DFT results

formula & space group & case & method & remark & result \\
\hline
a shorted capacitor of tetragonal (P4mm) BaTiO3 (001) between VN(001) electrodes & - & 17 cation planes thick, ending in TiO2, rock-salt VN strained to fit the film, abrupt single-domain model & PBEsol with a finer k-mesh on r2SCAN+rVV10 geometries & the same calculation in r2SCAN+rVV10 missed its lab check; carriers spilled into the film in r2SCAN+rVV10, so barriers and fields reflect a pinned band edge, not the interface; includes any change in the interface's bonding & change in the electron barrier on polarization switching (pointing away from the electrode minus toward it) 0.11 eV \\
Mg-doped wurtzite ZnO with Mg on 16.7% of cation sites & - & (0001) thin film under 0% biaxial strain, one quasirandom Zn$_{40}$Mg$_8$O$_{48}$ supercell & r²SCAN & not checked against measurements & longitudinal sound speed along c at open circuit 6.65 km/s \\
atomic F adsorbed on TiN(111), with a full layer of O in the places of the next N, and H on one O in three & - & θ = 1.08 nm⁻² & r2SCAN+rVV10 & an idealized termination; a bond of the surface opens & shortest bond from adsorbate F to surface Ti 1.77 Å \\
InAl7N8 & Cm & Ta on In's site, an ordered alloy & r²SCAN & the spin is unsure & unpaired electrons (charge +2) 0.0; unpaired electrons (charge +1) 1; unpaired electrons (charge 0) 2; local moment on the Ta atom (charge +1, in its PAW sphere) 0.63 μB; local moment on the Ta atom (charge 0, in its PAW sphere) 0.88 μB \\